Computed values

We ran DFT (PBE) on BaCa2Au3 (Cmcm) and found that its magnetic moment is 0.0 μB/atom.
We ran DFT (PBEsol) on V2CrB6 (P6/mmm) (remark: the magnetic order is undecided) and found that its magnetic moment is 0.0 μB/atom.
We ran DFT (PBE) on Pt9Au3Cd4 (Pm) and found that its magnetic moment is 0.0 μB/atom.
When ThRu2Si2 (I4/mmm) is calculated with r2SCAN+rVV10, the magnetic moment is 0.0 μB/atom.
When RaCaSbH (P4/nmm) is calculated with r2SCAN+rVV10, the magnetic moment is 0.0 μB/atom.
When PbTaF7 (P21/m) is calculated with r2SCAN meta-GGA, the magnetic moment is 0.0 μB/atom.
We ran r2SCAN meta-GGA on Ga9Al7O24 (R3) and found that its magnetic moment is 0.0 μB/atom.
We ran r2SCAN meta-GGA on BaPbTi2O6 (Pmm2) and found that its magnetic moment is 0.0 μB/atom.
When Ra2FeNbO6 (R-3m) is calculated with r2SCAN meta-GGA, the magnetic moment is 0.0 μB/atom.
When CsCl-type LaIn is calculated with r2SCAN+rVV10, the magnetic moment is 0.0 μB/atom.
When Cs5GdO4 (I-4) is calculated with r2SCAN meta-GGA (remark: the magnetic order is undecided), the magnetic moment is 0.7 μB/atom.
When CaY2Pd2 (C2/m) is calculated with r2SCAN meta-GGA, the magnetic moment is 0.0 μB/atom.
We ran r2SCAN+U on BaSrNi2O6 (P-6m2) and found that its magnetic moment is 0.0 μB/atom.
When ThPt (Pm-3m) is calculated with DFT (PBE), the magnetic moment is 0.0 μB/atom.
We ran r2SCAN+rVV10 on Zn4SiTe6 (C222) and found that its magnetic moment is 0.0 μB/atom.
We ran r2SCAN+rVV10 on Li3(TeO3)(OH) (P21/m) and found that its magnetic moment is 0.0 μB/atom.
We ran r2SCAN meta-GGA on Cd2V2O7 (C2/m) and found that its magnetic moment is 0.0 μB/atom.
We ran r2SCAN meta-GGA on CsCuThTe3 (Cmcm) and found that its magnetic moment is 0.0 μB/atom.
When calcium metagermanate perovskite (Pnma) is calculated with r2SCAN meta-GGA, the magnetic moment is 0.0 μB/atom.
When AgCuS (silver copper sulfide) (Cmcm) is calculated with r2SCAN meta-GGA, the magnetic moment is 0.0 μB/atom.
We ran r2SCAN meta-GGA on Ca3Ni7In2 (R3m) and found that its magnetic moment is 0.0 μB/atom.
We ran r2SCAN meta-GGA on Rb2ZrF6 (Immm) and found that its magnetic moment is 0.0 μB/atom.
When Ag3Te2 (P4/nmm) is calculated with r2SCAN meta-GGA, the magnetic moment is 0.0 μB/atom.
When Ac2BrF5 (P-3) is calculated with r2SCAN meta-GGA, the magnetic moment is 0.0 μB/atom.
When BaRhGe (Pnma) is calculated with r2SCAN meta-GGA, the magnetic moment is 0.0 μB/atom.
When GaAlSeS2 (R-3m) is calculated with optB86b-vdW, the magnetic moment is 0.0 μB/atom.
When ScGa3N4 (Pmn21) is calculated with r2SCAN meta-GGA, the magnetic moment is 0.0 μB/atom.
When NaReN2 (P63/mmc) is calculated with r2SCAN meta-GGA, the magnetic moment is 0.0 μB/atom.
When KBi2CuS4 (Cmc21) is calculated with r2SCAN meta-GGA, the magnetic moment is 0.0 μB/atom.
When Ni4Ga5Sb (P3m1) is calculated with r2SCAN meta-GGA, the magnetic moment is 0.0 μB/atom.
We ran r2SCAN meta-GGA on BaAg2ZrTe4 (I-42m) and found that its magnetic moment is 0.0 μB/atom.
When Ta2AsSe2 (R3m) is calculated with r2SCAN+D4, the magnetic moment is 0.0 μB/atom.